Calculated properties

compound  symmetry  theory  result  experiment
Al2Ga3BAs6  C2  GFN1-xTB (tight binding)  arithmetic mean of the Voigt and Reuss shear moduli 34.14 GPa; isotropic Young's modulus in the Voigt–Reuss–Hill (VRH) scheme 87.97 GPa; Poisson's ratio (Voigt–Reuss–Hill average) 0.288; empirically predicted hardness HV 5.155 GPa  -
Rb2GeClBr3  Immm  PET-OMat-S (machine-learned potential)  arithmetic mean of the Voigt and Reuss shear moduli 7.43 GPa; isotropic Young's modulus in the Voigt–Reuss–Hill (VRH) scheme 19.37 GPa; Poisson's ratio (Voigt–Reuss–Hill average) 0.303; polycrystalline P-wave velocity 2.803 km s⁻¹; vt (polycrystal) 1.489 km s⁻¹; elastic Debye temperature θD 149.1 K  -
cubic BaF2  Fm-3m  PET-MAD-S 1.6 (machine-learned potential)  arithmetic mean of the Voigt and Reuss shear moduli 28.36 GPa; isotropic Young's modulus in the Voigt–Reuss–Hill (VRH) scheme 73.67 GPa; elastic constant C11 95.36 GPa; elastic constant C12 43.87 GPa; elastic constant C44 30.25 GPa; Poisson's ratio (Voigt–Reuss–Hill average) 0.299  shear modulus 25.1 GPa (fluorite), Young's modulus 65.6 GPa, C11 91.99 GPa (single crystal, 298 K), C12 41.8 GPa (single crystal, 298 K), C44 25.68 GPa (single crystal, 298 K), Poisson's ratio 0.31 (cubic, polycrystal, 293 K)
Ga4CaSr  F-43m  PET-OMAD-S (machine-learned potential)  arithmetic mean of the Voigt and Reuss shear moduli 32.67 GPa; isotropic Young's modulus in the Voigt–Reuss–Hill (VRH) scheme 80.49 GPa; elastic constant C11 92.33 GPa; elastic constant C12 28.82 GPa; elastic constant C44 33.30 GPa; Poisson's ratio (Voigt–Reuss–Hill average) 0.232  -
CrNaK2H6  Fm-3m  MACE-MPA-0+D3(BJ) (machine-learned potential)  arithmetic mean of the Voigt and Reuss shear moduli 21.59 GPa; isotropic Young's modulus in the Voigt–Reuss–Hill (VRH) scheme 50.46 GPa; elastic constant C11 50.58 GPa; elastic constant C12 12.79 GPa; elastic constant C44 23.60 GPa; Poisson's ratio (Voigt–Reuss–Hill average) 0.169  -
Hg2CdSe3  Cc  PET-OMAD-S (machine-learned potential)  arithmetic mean of the Voigt and Reuss shear moduli 14.20 GPa; isotropic Young's modulus in the Voigt–Reuss–Hill (VRH) scheme 38.94 GPa; Poisson's ratio (Voigt–Reuss–Hill average) 0.371  -
Pt4Ta4Si3Ge  Cm  MACE-MPA-0 (machine-learned potential)  arithmetic mean of the Voigt and Reuss shear moduli 48.87 GPa; isotropic Young's modulus in the Voigt–Reuss–Hill (VRH) scheme 133.1 GPa; Γ-point frequency of the computational cell's topmost phonon branch 335.7 1/cm; ΔH_mix relative to TaPtGe (P21/m) and TaPtSi (P21/m) 6.667 meV per atom; Poisson's ratio (Voigt–Reuss–Hill average) 0.362; polycrystalline P-wave velocity 3.960 km s⁻¹  -
InTiY2N  P4/mmm  SevenNet-0 (machine-learned potential)  arithmetic mean of the Voigt and Reuss shear moduli 41.62 GPa; isotropic Young's modulus in the Voigt–Reuss–Hill (VRH) scheme 109.7 GPa; elastic constant C11 167.7 GPa; elastic constant C12 42.95 GPa; elastic constant C13 73.77 GPa; elastic constant C33 202.1 GPa  -
SnCa2SiO6  C2/m  rigid-ion Morse (force field)  arithmetic mean of the Voigt and Reuss shear moduli 92.40 GPa; isotropic Young's modulus in the Voigt–Reuss–Hill (VRH) scheme 235.2 GPa; Γ-point frequency of the computational cell's topmost phonon branch 826.7 1/cm; Poisson's ratio (Voigt–Reuss–Hill average) 0.273; polycrystalline P-wave velocity 7.799 km s⁻¹; vt (polycrystal) 4.359 km s⁻¹  -
Eu2Cu3AuGe4  C222  SevenNet-l3i5 (machine-learned potential)  arithmetic mean of the Voigt and Reuss shear moduli 27.14 GPa; isotropic Young's modulus in the Voigt–Reuss–Hill (VRH) scheme 72.84 GPa; Γ-point frequency of the computational cell's topmost phonon branch 203.1 1/cm; ΔH_mix relative to EuCu2Ge2 (I4/mmm) and EuAu2Ge2 (I4/mmm) -1.385 meV per atom; Poisson's ratio (Voigt–Reuss–Hill average) 0.342; polycrystalline P-wave velocity 3.618 km s⁻¹  -
AgCo  P-3m1  EAM (force field)  arithmetic mean of the Voigt and Reuss shear moduli 46.63 GPa; isotropic Young's modulus in the Voigt–Reuss–Hill (VRH) scheme 126.1 GPa; elastic constant C11 218.8 GPa; elastic constant C12 125.7 GPa; elastic constant C13 95.45 GPa; elastic constant C33 214.9 GPa  -
PbRuTeO6  P312  GGA-PBEsol  arithmetic mean of the Voigt and Reuss shear moduli 44.41 GPa; isotropic Young's modulus in the Voigt–Reuss–Hill (VRH) scheme 116.1 GPa; elastic constant C11 220.5 GPa; elastic constant C12 114.8 GPa; elastic constant C13 59.88 GPa; elastic constant C33 98.70 GPa  -
Zn5Ag2Rh  I4/mmm  PET-MAD-S 1.6 (machine-learned potential)  arithmetic mean of the Voigt and Reuss shear moduli 33.36 GPa; isotropic Young's modulus in the Voigt–Reuss–Hill (VRH) scheme 90.44 GPa; elastic constant C11 131.4 GPa; elastic constant C12 87.98 GPa; elastic constant C13 96.72 GPa; elastic constant C33 114.4 GPa  -
CdZn3S2Te2  P3m1  Stillinger-Weber (force field)  arithmetic mean of the Voigt and Reuss shear moduli 34.24 GPa; isotropic Young's modulus in the Voigt–Reuss–Hill (VRH) scheme 89.69 GPa; elastic constant C11 140.7 GPa; elastic constant C12 64.28 GPa; elastic constant C13 47.07 GPa; elastic constant C33 115.4 GPa  -
FePt4Ni7  P-1  MACE-MPA-0 (machine-learned potential)  arithmetic mean of the Voigt and Reuss shear moduli 84.05 GPa; isotropic Young's modulus in the Voigt–Reuss–Hill (VRH) scheme 223.1 GPa; Poisson's ratio (Voigt–Reuss–Hill average) 0.327; polycrystalline P-wave velocity 4.913 km s⁻¹; vt (polycrystal) 2.491 km s⁻¹; elastic Debye temperature θD 355.9 K  -
Al3GaN2P2  Cm  PET-OMAD-S (machine-learned potential)  arithmetic mean of the Voigt and Reuss shear moduli 57.55 GPa; isotropic Young's modulus in the Voigt–Reuss–Hill (VRH) scheme 147.8 GPa; Poisson's ratio (Voigt–Reuss–Hill average) 0.284; empirically predicted hardness HV 8.690 GPa; polycrystalline P-wave velocity 7.564 km s⁻¹; vt (polycrystal) 4.155 km s⁻¹  -